Calculated properties

compound & space group & case & theory & mean ε$_{trans}$ [%] \\
\hline
Sc$_{9}$Al$_{3}$O$_{2}$ & P-3m1, No. 164 & -2.4% uniaxial strain parallel to [11-20] & r2SCAN meta-GGA & 0.575 \\